Simulation summary

Compound & Symmetry & Method & Result & experimental value \\
\hline
TiLaSbO$_6$ & P312, #149 & DFT (r2SCAN) & refractive index for light polarized perpendicular to the c axis 2.113; n$_c$ 1.949 & - \\
Zn$_5$Se$_4$S & R3m, #160 & DFT (r2SCAN) & refractive index for light polarized perpendicular to the c axis 2.494; n$_c$ 2.489 & - \\
cerium hafnium oxide (CeHf$_7$O$_{16}$) & P1, #1 & DFT (r2SCAN) & RI for light linearly polarised in the direction θ = 28° (from z), φ = −155° (from x) 2.223; RI for light linearly polarised in the direction θ = 62° (from z), φ = 28° (from x) 2.228; RI for light linearly polarised in the direction θ = 89° (from z), φ = −63° (from x) 2.274 & - \\
tantalum tungsten oxide (Ta$_2$W$_2$O$_{11}$) & C2, #5 & DFT (r2SCAN) & RI for light linearly polarised in the direction θ = 3° (from z), φ = 180° (from x) 1.893; n$_b$ 1.924; RI for light linearly polarised in the direction θ = 87° (from z), φ = 0° (from x) 1.981 & - \\
Cd2ZnS3 & Imm2 & DFT (r2SCAN) & refractive index n$_a$ (E ∥ a) 2.337; n$_b$ 2.352; n$_c$ 2.350 & - \\
SrMg3(CO3)4 & R32 & DFT (r2SCAN) & refractive index for light polarized perpendicular to the c axis 1.675; n$_c$ 1.513 & - \\
Ca4Al2(CO3)(OH)12·5H2O & P1 & DFT (r2SCAN) & RI for light linearly polarised in the direction θ = 65° (from z), φ = 101° (from x) 1.560; RI for light linearly polarised in the direction θ = 29° (from z), φ = −48° (from x) 1.589; RI for light linearly polarised in the direction θ = 77° (from z), φ = −163° (from x) 1.592 & - \\
C8H6CdClN3O3S & P21, no. 4 & r2SCAN and r2SCAN+rVV10 & n$_b$ 1.639; RI for light linearly polarised in the direction θ = 49° (from z), φ = 180° (from x) 1.645; RI for light linearly polarised in the direction θ = 41° (from z), φ = 0° (from x) 1.849 & - \\
Mg2CdTeSe2 & Cmc21 & DFT (r2SCAN) & refractive index n$_a$ (E ∥ a) 2.266; n$_b$ 2.260; n$_c$ 2.288 & - \\
3R-MoSeS & R3m, #160 & DFT (r2SCAN) & refractive index for light polarized perpendicular to the c axis 3.949; n$_c$ 2.547 & - \\
MgCdZn2O4 & I-42m & DFT (r2SCAN) & refractive index for light polarized perpendicular to the c axis 2.049; n$_c$ 2.047 & - \\
NbCu$_3$Se$_2$S$_2$ & Cmm2, #35 & DFT (r2SCAN) & refractive index n$_a$ (E ∥ a) 2.584; n$_b$ 2.548; n$_c$ 2.551 & - \\
Tl$_3$AsSe$_3$ & R3m, #160 & r2SCAN and r2SCAN+rVV10 & refractive index for light polarized perpendicular to the c axis 3.322; n$_c$ 3.103 & refractive index 3.331 (at 11000 nm, in the basal plane), refractive index 3.227 (single crystal, at 2000 nm, along c, wavelength approximate) \\
defect chalcopyrite Ga$_2$ZnSe$_4$ & I-4, #82 & DFT (r2SCAN) & refractive index for light polarized perpendicular to the c axis 2.585; n$_c$ 2.615 & - \\
magnesium zinc beryllium oxide (MgZn$_2$BeO$_4$) & I-42m, #121 & DFT (r2SCAN) & refractive index for light polarized perpendicular to the c axis 1.870; n$_c$ 1.874 & - \\
magnesium indium titanium oxide (MgIn$_2$TiO$_6$) & R3, #146 & DFT (r2SCAN) & refractive index for light polarized perpendicular to the c axis 2.160; n$_c$ 2.074 & - \\